Calculated properties

At the DFT (PBEsol) level, V2CrB6 in P6/mmm shows a volume of 8 Å³ per atom. At the HSE06+D3 level, Hg2PbSeS2 in R3m, No. 160 shows a volume of 26 Å³ per atom.